RPBE run on hcp Ru (21-31) twin boundary, Ni segregant, one impurity atom per 0.93 nm² (remark: the same calculation in r2SCAN missed its lab check) finished: segregation energy from a substitutional site in bulk Ru (negative if bound) (most stable site) = -0.52 eV